[RPBE] Ti interface diffusion at the Cu(111) ∥ Ru(0001) CSL interface, matched at 13:12 surface cells, rotated by 16.1°, Ru strained by -2.7% and -2.7% (remark: the same calculation in r2SCAN missed its lab check; an idealized interface): vacancy-mediated migration barrier of substitutional Ti on Cu sites along [-101], as an Ti–vacancy pair = 0.74 eV, vacancy-mediated migration barrier of substitutional Ti on Cu sites along [1-21], as an Ti–vacancy pair = 0.74 eV